Calculated properties

When CrInO6Te (space group P-31c, no. 163) is calculated with r2SCAN+U, the electrons per atom (filled shells, In 5s) is 0.5, the band centre from the valence band top (filled shells, In 5s) is -6.18 eV, the electrons per atom (filled shells, In 5p) is 0.7, the band centre from the valence band top (filled shells, In 5p) is -4.69 eV, the electrons per atom (filled shells, Cr 3d) is 4.1 and the band centre from the valence band top (filled shells, Cr 3d) is -2.08 eV. When CeRb4Te8Y3 (space group R-3m, no. 166) is calculated with r2SCAN+rVV10, the electrons per atom (filled shells, Te 5s) is 1.7, the band centre from the valence band top (filled shells, Te 5s) is -10.63 eV, the electrons per atom (filled shells, Te 5p) is 4.8 and the band centre from the valence band top (filled shells, Te 5p) is -2.25 eV. We ran r2SCAN+rVV10 on RbLi2InBr6 (space group R-3) and found that its electrons per atom (filled shells, Rb 4p) is 6.0, its band centre from the valence band top (filled shells, Rb 4p) is -9.19 eV, its electrons per atom (filled shells, In 5s) is 0.9, its band centre from the valence band top (filled shells, In 5s) is -5.28 eV, its electrons per atom (filled shells, In 5p) is 1.5 and its electrons per atom (filled shells, Br 4p) is 5.5. When AgCdCl4Cs (space group P21/m, no. 11) is calculated with r2SCAN+rVV10, the electrons per atom (filled shells, Cl 3p) is 5.7 and the band centre from the valence band top (filled shells, Cl 3p) is -2.33 eV. We ran r²SCAN on Co2GeSc5 (space group I4/mcm, no. 140) and found that its electrons per atom (filled shells, Sc 3d) is 1.8, its band centre from the Fermi level (filled shells, Sc 3d) is -1.63 eV, its electrons per atom (filled shells, Co 3d) is 7.9, its band centre from the Fermi level (filled shells, Co 3d) is -1.95 eV, its electrons per atom (filled shells, Ge 4s) is 1.5 and its band centre from the Fermi level (filled shells, Ge 4s) is -8.77 eV. We ran r²SCAN on Co11TiZr (space group Imm2, no. 44) and found that its electrons per atom (filled shells, Zr 4d) is 3.2, its band centre from the Fermi level (filled shells, Zr 4d) is -2.63 eV, its electrons per atom (filled shells, Ti 3d) is 3.0, its band centre from the Fermi level (filled shells, Ti 3d) is -2.49 eV, its electrons per atom (filled shells, Co 3d) is 7.7 and its band centre from the Fermi level (filled shells, Co 3d) is -2.92 eV. We ran r2SCAN+U on AgCoF6Ni (space group C2/c, no. 15) and found that its electrons per atom (filled shells, F 2p) is 5.7 and its band centre from the valence band top (filled shells, F 2p) is -4.33 eV. When Sr2Mg4Sn3Ge (space group P-4m2) is calculated with r²SCAN, the electrons per atom (filled shells, Ge 4p) is 3.5 and the band centre from the Fermi level (filled shells, Ge 4p) is -2.30 eV.